Crystal & Symmetry & Case & Theory & Remark & ω_max(Γ) [cm⁻¹] \\
\hline
TiHf2Si2 & C2/m, no. 12 & - & PBEsol & without LO-TO splitting & 506 \\
NiRuHfSi2 & Cccm, no. 66 & - & SevenNet-l3i5 (machine-learned potential) & without LO-TO splitting & 488 \\
Ru3Ir3Ti2 & P-3m1, no. 164 & - & HSE06 & without LO-TO splitting & 289 \\
Ga6Sr4O12S & I-43m, no. 217 & - & PBEsol & without LO-TO splitting & 770 \\
B2 AgSc & Pm-3m & -1% biaxial strain in the (001) plane & PBEsol & without LO-TO splitting & 170 \\
BePb3SSe3 & Cm, no. 8 & - & MACE-MPA-0 (machine-learned potential) & without LO-TO splitting & 447 \\
Sn2InNi3 & P6/mmm, no. 191 & - & PBEsol & without LO-TO splitting & 254 \\
AlSc3O6 & R3, no. 146 & - & SevenNet-l3i5 (machine-learned potential) & without LO-TO splitting & 645 \\
SnHg4SeTe4 & I4/mmm & - & PET-MAD-S 1.6 (machine-learned potential) & without LO-TO splitting & 114 \\
C10H8BrAs3O2 & P21/m, no. 11 & - & rVV10 & without LO-TO splitting & 3123 \\
CuLi2PS4 & Pc, no. 7 & - & PET-MAD-S 1.6 (machine-learned potential) & without LO-TO splitting & 536 \\
Ga2CaSe2Te2 & Cccm, no. 66 & - & HISS & without LO-TO splitting & 282 \\
Bi2FeBa7O2 & I4/mmm, no. 139 & - & MACE-MPA-0 (machine-learned potential) & without LO-TO splitting & 160 \\
Pt7Mo & I4/mmm, no. 139 & - & MACE-MPA-0 (machine-learned potential) & without LO-TO splitting & 176 \\
MnLaBaO4 & I4mm, no. 107 & - & PET-OMat-S (machine-learned potential) & without LO-TO splitting & 582 \\
AlZnSbS & R3m, no. 160 & - & PET-OMat-S (machine-learned potential) & without LO-TO splitting & 401 \\
AlInAu6 & P4/mmm, no. 123 & at the lattice parameters of Pt6InAl & r2SCAN & without LO-TO splitting & 261 \\
HfZnO3 & R3c, no. 161 & - & HSE06 & without LO-TO splitting & 776 \\
Cs2TeCl2Br4 & I4/mmm, no. 139 & - & PBEsol & without LO-TO splitting & 249 \\
Cu6MnMo & P-6m2, no. 187 & - & MACE-MPA-0 (machine-learned potential) & not the ground state; without LO-TO splitting & 232 \\
Sn6AuPd & R-3, no. 148 & - & PBEsol & without LO-TO splitting & 187 \\
PtAg7 & C2/m, no. 12 & - & EAM (force field) & without LO-TO splitting & 184 \\
NbW5Ta & Fmm2, no. 42 & - & PBEsol & without LO-TO splitting & 232 \\
Pb2Si7C & R3m, no. 160 & - & PET-OMat-S (machine-learned potential) & without LO-TO splitting & 713 \\